Calculated properties

MnNbPO2(PO4) in #14
functional: r2SCAN+U+rVV10
density: 3.98 g cm⁻³
energy relative to competing phases: 95 meV atom⁻¹

GaHfN2 in #194
functional: r²SCAN
net magnetization: 0.00 μ_B/atom